compound, system, theory, remark, result
near-interface N_O in an a-Al2O3/a-InGaZn4O7 stack, "within a-InGaZn4O7, 2.2 Å beyond interface 1, first shell of 4 Zn", r²SCAN, one site in one model; a metastable level in HSE06; the glass itself may hold the carrier; includes a wider rearrangement of the stack; not converged with the cell's size; the same calculation in HSE06 missed its lab check, transition level above valence band of amorphous InGaZn4O7 (+4/+3) 0.51 eV; transition level above valence band of amorphous InGaZn4O7 (+3/+2) 0.36 eV; transition level above valence band of amorphous InGaZn4O7 (+2/+1) 0.63 eV
regular O atom (as a self-trapping site) near the interface of amorphous HfO2 on amorphous InGaZn4O7, "within a-HfO2, 3.6 Å beyond interface 2, first shell of 3 Hf", TASK, one site in one model; one charge is only metastable; the glass itself may hold the carrier; not converged with the cell's size; the same calculation in HSE06 missed its lab check, transition level above valence band of amorphous InGaZn4O7 (+2/+1) -0.19 eV